DFT results

O vacancy with added H near the amorphous HfO₂/amorphous InGaZn₄O₇ interface, in the amorphous HfO₂, 5.4 Å away from interface 1; HSE06 (remark: one site in one model; one charge is only metastable; the passivant doesn't stay bonded at the defect; the defect moves or rebonds away from this site; this method missed its lab check); +3/+1 trap level above the valence band edge of amorphous InGaZn₄O₇ 3.86 eV
Ge_Zn + H near the interface of amorphous Al₂O₃ on amorphous InGaZn₄O₇, in the amorphous InGaZn₄O₇, 2.3 Å away from interface 1; HSE06 (remark: one site in one model; one charge is only metastable; the glass itself may hold the carrier; includes a wider rearrangement of the stack; its depth differs with its charge; this method missed its lab check); +3/+2 trap level above the valence band edge of amorphous InGaZn₄O₇ 3.05 eV